Computed values

NiRu₂Pt₈ (C2/m) by DFT (r2SCAN) (remark: metallic, and in good metals electrons carry most of the heat) -> Pugh's ratio B/G 2.58, longitudinal wave speed cL 4.59 km/s, shear sound velocity 2.32 km/s, average speed of sound 2.60 km/s, Debye characteristic temperature 317 K, minimum lattice thermal conductivity 0.86 W m-1 K-1
PdCu₁₂Au₃ (P4/mmm) by DFT (r2SCAN) (remark: metallic, and in good metals electrons carry most of the heat) -> Pugh's ratio B/G 2.85, longitudinal wave speed cL 4.52 km/s, shear sound velocity 2.21 km/s, average speed of sound 2.48 km/s, Debye characteristic temperature 315 K, minimum lattice thermal conductivity 0.91 W m-1 K-1
La₂MgPt₃Si₄ (P4̄m2) by DFT (r2SCAN) (remark: metallic, and in good metals electrons carry most of the heat) -> Pugh's ratio B/G 2.02, longitudinal wave speed cL 4.94 km/s, shear sound velocity 2.70 km/s, average speed of sound 3.01 km/s, Debye characteristic temperature 336 K, minimum lattice thermal conductivity 0.81 W m-1 K-1
Li₄NiRuO₆ (C2) by r²SCAN+U -> Pugh's ratio B/G 1.56, longitudinal wave speed cL 6.79 km/s, shear sound velocity 3.99 km/s, average speed of sound 4.42 km/s, Debye characteristic temperature 641 K, minimum lattice thermal conductivity 1.9 W m-1 K-1
Y₂FeSn₄ (Amm2) by DFT (r2SCAN) (remark: metallic, and in good metals electrons carry most of the heat) -> Pugh's ratio B/G 2.36, longitudinal wave speed cL 3.90 km/s, shear sound velocity 2.03 km/s, average speed of sound 2.27 km/s, Debye characteristic temperature 233 K, minimum lattice thermal conductivity 0.53 W m-1 K-1
Na₂HgO₂ (I4/mmm) by DFT (r2SCAN) -> Pugh's ratio B/G 2.06, longitudinal wave speed cL 3.72 km/s, shear sound velocity 2.02 km/s, average speed of sound 2.25 km/s, Debye characteristic temperature 270 K, minimum lattice thermal conductivity 0.70 W m-1 K-1
Pd₅Cu₄Ga (P4/mmm) by DFT (r2SCAN) (remark: metallic, and in good metals electrons carry most of the heat) -> Pugh's ratio B/G 3.39, longitudinal wave speed cL 4.77 km/s, shear sound velocity 2.19 km/s, average speed of sound 2.47 km/s, Debye characteristic temperature 310 K, minimum lattice thermal conductivity 0.90 W m-1 K-1
V3Mo2B6 (Cmmm) by DFT (r2SCAN) (remark: metallic, and in good metals electrons carry most of the heat) -> Pugh's ratio B/G 1.37, longitudinal wave speed cL 9.44 km/s, shear sound velocity 5.74 km/s, average speed of sound 6.34 km/s, Debye characteristic temperature 903 K, minimum lattice thermal conductivity 2.7 W m-1 K-1
InAlSe₃ (P6₁) by r²SCAN+rVV10 -> Pugh's ratio B/G 1.84, longitudinal wave speed cL 3.47 km/s, shear sound velocity 1.95 km/s, average speed of sound 2.17 km/s, Debye characteristic temperature 217 K, minimum lattice thermal conductivity 0.46 W m-1 K-1
LaAu₂Bi (P6₃/mmc) by r²SCAN+rVV10 (remark: metallic, and in good metals electrons carry most of the heat) -> Pugh's ratio B/G 4.81, longitudinal wave speed cL 2.96 km/s, shear sound velocity 1.19 km/s, average speed of sound 1.35 km/s, Debye characteristic temperature 138 K, minimum lattice thermal conductivity 0.35 W m-1 K-1
V₆PtAu (Pm3̄) by DFT (r2SCAN) (remark: metallic, and in good metals electrons carry most of the heat) -> Pugh's ratio B/G 1.81, longitudinal wave speed cL 5.57 km/s, shear sound velocity 3.14 km/s, average speed of sound 3.49 km/s, Debye characteristic temperature 430 K, minimum lattice thermal conductivity 1.1 W m-1 K-1
Ba₃ScZr₂O₉ (P3̄m1) by DFT (r2SCAN) (remark: metallic, and in good metals electrons carry most of the heat) -> Pugh's ratio B/G 1.73, longitudinal wave speed cL 6.69 km/s, shear sound velocity 3.82 km/s, average speed of sound 4.25 km/s, Debye characteristic temperature 515 K, minimum lattice thermal conductivity 1.3 W m-1 K-1
LiB6O9F (Pna21) by DFT (r2SCAN) -> Pugh's ratio B/G 1.58, longitudinal wave speed cL 5.27 km/s, shear sound velocity 3.09 km/s, average speed of sound 3.43 km/s, Debye characteristic temperature 468 K, minimum lattice thermal conductivity 1.3 W m-1 K-1
SrCaZn (P4/nmm) by DFT (r2SCAN) (remark: metallic, and in good metals electrons carry most of the heat) -> Pugh's ratio B/G 1.57, longitudinal wave speed cL 3.60 km/s, shear sound velocity 2.11 km/s, average speed of sound 2.34 km/s, Debye characteristic temperature 216 K, minimum lattice thermal conductivity 0.42 W m-1 K-1
η-W₃Ni₃C by DFT (r2SCAN) (remark: metallic, and in good metals electrons carry most of the heat) -> Pugh's ratio B/G 2.13, longitudinal wave speed cL 5.83 km/s, shear sound velocity 3.13 km/s, average speed of sound 3.50 km/s, Debye characteristic temperature 456 K, minimum lattice thermal conductivity 1.3 W m-1 K-1
Y2Pt4P3 (I-4m2) by DFT (r2SCAN) (remark: metallic, and in good metals electrons carry most of the heat) -> Pugh's ratio B/G 4.40, longitudinal wave speed cL 4.37 km/s, shear sound velocity 1.82 km/s, average speed of sound 2.06 km/s, Debye characteristic temperature 236 K, minimum lattice thermal conductivity 0.66 W m-1 K-1
Ag₂Au₃Ga₂ (C2/m) by DFT (r2SCAN) (remark: metallic, and in good metals electrons carry most of the heat) -> Pugh's ratio B/G 4.59, longitudinal wave speed cL 3.17 km/s, shear sound velocity 1.30 km/s, average speed of sound 1.47 km/s, Debye characteristic temperature 169 K, minimum lattice thermal conductivity 0.48 W m-1 K-1
bismuth-II by r²SCAN+rVV10 (remark: metallic, and in good metals electrons carry most of the heat) -> Pugh's ratio B/G 3.59, longitudinal wave speed cL 2.28 km/s, shear sound velocity 1.03 km/s, average speed of sound 1.16 km/s, Debye characteristic temperature 108 K, minimum lattice thermal conductivity 0.23 W m-1 K-1 [experiment: Bi (R-3m): longitudinal speed of sound 2.18 km/s (bulk (plate) velocity), transverse speed of sound 1.1 km/s (293 K, isotropic solid), Debye temperature 119 K (0 K)]
La2RhPt3Zn4 (P-4m2) by DFT (r2SCAN) (remark: metallic, and in good metals electrons carry most of the heat) -> Pugh's ratio B/G 5.83, longitudinal wave speed cL 3.68 km/s, shear sound velocity 1.37 km/s, average speed of sound 1.56 km/s, Debye characteristic temperature 174 K, minimum lattice thermal conductivity 0.50 W m-1 K-1
NbNi2Te2Se (P21/m) by r²SCAN+rVV10 (remark: metallic, and in good metals electrons carry most of the heat) -> Pugh's ratio B/G 1.84, longitudinal wave speed cL 3.06 km/s, shear sound velocity 1.72 km/s, average speed of sound 1.91 km/s, Debye characteristic temperature 205 K, minimum lattice thermal conductivity 0.47 W m-1 K-1
Ca₃MnFe₂O₈ (P2₁) by r²SCAN+U -> Pugh's ratio B/G 2.17, longitudinal wave speed cL 7.68 km/s, shear sound velocity 4.11 km/s, average speed of sound 4.59 km/s, Debye characteristic temperature 602 K, minimum lattice thermal conductivity 1.7 W m-1 K-1
scandium(III) telluride (Sc₂Te₃) (R3̄c) by r²SCAN+rVV10 -> Pugh's ratio B/G 2.01, longitudinal wave speed cL 4.14 km/s, shear sound velocity 2.26 km/s, average speed of sound 2.52 km/s, Debye characteristic temperature 242 K, minimum lattice thermal conductivity 0.50 W m-1 K-1
TiFeCuGa (F4̄3m) by DFT (r2SCAN) (remark: metallic, and in good metals electrons carry most of the heat) -> Pugh's ratio B/G 2.17, longitudinal wave speed cL 5.65 km/s, shear sound velocity 3.02 km/s, average speed of sound 3.37 km/s, Debye characteristic temperature 425 K, minimum lattice thermal conductivity 1.2 W m-1 K-1
LiMnAs (P4/nmm) by DFT (r2SCAN) -> Pugh's ratio B/G 1.33, longitudinal wave speed cL 4.80 km/s, shear sound velocity 2.94 km/s, average speed of sound 3.25 km/s, Debye characteristic temperature 368 K, minimum lattice thermal conductivity 0.86 W m-1 K-1
RuPd₃Al₄ (P4/mmm) by DFT (r2SCAN) (remark: metallic, and in good metals electrons carry most of the heat) -> Pugh's ratio B/G 2.29, longitudinal wave speed cL 6.05 km/s, shear sound velocity 3.18 km/s, average speed of sound 3.55 km/s, Debye characteristic temperature 439 K, minimum lattice thermal conductivity 1.2 W m-1 K-1
Ti₃AuH₃ (Pm3̄n) by DFT (r2SCAN) (remark: metallic, and in good metals electrons carry most of the heat) -> Pugh's ratio B/G 1.83, longitudinal wave speed cL 5.78 km/s, shear sound velocity 3.25 km/s, average speed of sound 3.61 km/s, Debye characteristic temperature 492 K, minimum lattice thermal conductivity 1.4 W m-1 K-1
Y4SbTe3 (Cmmm) by r²SCAN+rVV10 (remark: metallic, and in good metals electrons carry most of the heat) -> Pugh's ratio B/G 2.06, longitudinal wave speed cL 4.22 km/s, shear sound velocity 2.29 km/s, average speed of sound 2.56 km/s, Debye characteristic temperature 247 K, minimum lattice thermal conductivity 0.52 W m-1 K-1
ThNi (Pnma) by DFT (r2SCAN) (remark: metallic, and in good metals electrons carry most of the heat) -> Pugh's ratio B/G 4.45, longitudinal wave speed cL 3.09 km/s, shear sound velocity 1.29 km/s, average speed of sound 1.45 km/s, Debye characteristic temperature 156 K, minimum lattice thermal conductivity 0.41 W m-1 K-1
CaCu₂Ge (P6₃/mmc) by DFT (r2SCAN) (remark: metallic, and in good metals electrons carry most of the heat) -> Pugh's ratio B/G 1.76, longitudinal wave speed cL 4.66 km/s, shear sound velocity 2.65 km/s, average speed of sound 2.94 km/s, Debye characteristic temperature 332 K, minimum lattice thermal conductivity 0.79 W m-1 K-1
δ-Ti₃Hg (Pm3̄m) by DFT (r2SCAN) (remark: metallic, and in good metals electrons carry most of the heat) -> Pugh's ratio B/G 2.79, longitudinal wave speed cL 4.62 km/s, shear sound velocity 2.28 km/s, average speed of sound 2.56 km/s, Debye characteristic temperature 290 K, minimum lattice thermal conductivity 0.74 W m-1 K-1
Mg5AuIn (P4/mmm) by DFT (r2SCAN) (remark: metallic, and in good metals electrons carry most of the heat) -> Pugh's ratio B/G 1.70, longitudinal wave speed cL 4.46 km/s, shear sound velocity 2.56 km/s, average speed of sound 2.84 km/s, Debye characteristic temperature 304 K, minimum lattice thermal conductivity 0.69 W m-1 K-1
HfNi₂Zn₃ (P6/mmm) by DFT (r2SCAN) (remark: metallic, and in good metals electrons carry most of the heat) -> Pugh's ratio B/G 2.15, longitudinal wave speed cL 5.02 km/s, shear sound velocity 2.69 km/s, average speed of sound 3.00 km/s, Debye characteristic temperature 373 K, minimum lattice thermal conductivity 1.0 W m-1 K-1